formula; system; method; remark; result
amorphous InGaZnO4 of low density (5.53 g/cm³); "O atom (bonded to 4 In; 2.97 Å from the defect) at an O vacancy holding two H (charge +2; as one H on metal and a hydroxyl; the missing O was bonded to 2 In and 2 Zn; nearest metals In at 1.9 Å, In at 2.1 Å, Zn at 2.4 Å, Zn at 3.1 Å and Ga at 3.6 Å)"; LAK on r2SCAN geometries; "such values missed their lab check; a learned potential made the glass"; ¹⁷O C_Q 2.05 MHz
amorphous SiO2 with 4.1 OH/nm²; "RuO4 adsorbed on a full inhibitor layer of pivalic acid (bound by tBuCOOH + OH* → C5H9O2* + H2O; 2.8 per nm²), less one molecule per cell,, in-plane cell area 1.45 nm², pressure of the gas 10 Pa"; transition-state theory on rev-vdW-DF2//r2SCAN+rVV10; "not checked against measurements; one patch of a glass that a learned potential made; the slab has a lower form; with estimated vibrations"; log10 of the equilibrium site occupancy (fraction of sites) by the intact molecule at 250 °C, neglecting reactions -7.8